DFT results

Q: What does RPBE give for Mo diffusion along the (10-11)[1-210] symmetric tilt grain boundary in hcp Ru (remark: the same calculation in r2SCAN missed its lab check)?
A: The energy of the segregated solute minus that at its most stable site in bulk Ru is -0.21 eV.